[r²SCAN] tetragonal Nb5P4 (I4/m, #87): absorption cross section per unit volume of a small sphere in water from 400 to 700 nm = 13 μm²/μm³, absorption cross section per unit volume of a small sphere in water from 700 to 1350 nm = 4.8 μm²/μm³
[r²SCAN] LaTi2Co2 (I4/mmm): absorption cross section per unit volume of a small sphere in water from 400 to 700 nm = 12 μm²/μm³, absorption cross section per unit volume of a small sphere in water from 700 to 1350 nm = 4.3 μm²/μm³
[r²SCAN] tetragonal CaPd2As2 (I4/mmm, #139): absorption cross section per unit volume of a small sphere in water from 400 to 700 nm = 19 μm²/μm³, absorption cross section per unit volume of a small sphere in water from 700 to 1350 nm = 10 μm²/μm³
[r²SCAN] tetragonal Sr2ScPd3Sb4 (P-4m2, #115): absorption cross section per unit volume of a small sphere in water from 400 to 700 nm = 15 μm²/μm³, absorption cross section per unit volume of a small sphere in water from 700 to 1350 nm = 10 μm²/μm³
[r²SCAN] RhAuZn2 (P4/mmm): absorption cross section per unit volume of a small sphere in water from 400 to 700 nm = 24 μm²/μm³, absorption cross section per unit volume of a small sphere in water from 700 to 1350 nm = 4.4 μm²/μm³
[r²SCAN] YHfAl4 (F-43m): absorption cross section per unit volume of a small sphere in water from 400 to 700 nm = 11 μm²/μm³, absorption cross section per unit volume of a small sphere in water from 700 to 1350 nm = 3.0 μm²/μm³
[r²SCAN] tetragonal Mn2Pt5Cu (I4/mmm, #139): absorption cross section per unit volume of a small sphere in water from 400 to 700 nm = 11 μm²/μm³, absorption cross section per unit volume of a small sphere in water from 700 to 1350 nm = 4.9 μm²/μm³
[r²SCAN] tetragonal Pd5InTe (P4/mmm, #123): absorption cross section per unit volume of a small sphere in water from 400 to 700 nm = 19 μm²/μm³, absorption cross section per unit volume of a small sphere in water from 700 to 1350 nm = 3.6 μm²/μm³
[r²SCAN] tetragonal Mg2Ni (I4/mcm, #140): absorption cross section per unit volume of a small sphere in water from 400 to 700 nm = 15 μm²/μm³, absorption cross section per unit volume of a small sphere in water from 700 to 1350 nm = 5.6 μm²/μm³
[r²SCAN] tetragonal Sr2Au3Sn4Bi (P-4m2, #115): absorption cross section per unit volume of a small sphere in water from 400 to 700 nm = 15 μm²/μm³, absorption cross section per unit volume of a small sphere in water from 700 to 1350 nm = 5.0 μm²/μm³
[r²SCAN] YNiRhGa2 (I-4m2): absorption cross section per unit volume of a small sphere in water from 400 to 700 nm = 24 μm²/μm³, absorption cross section per unit volume of a small sphere in water from 700 to 1350 nm = 5.5 μm²/μm³
[r²SCAN] monoclinic Cu2Au4Zn5 (P2/m, #10): absorption cross section per unit volume of a small sphere in water from 400 to 700 nm = 17 μm²/μm³, absorption cross section per unit volume of a small sphere in water from 700 to 1350 nm = 4.5 μm²/μm³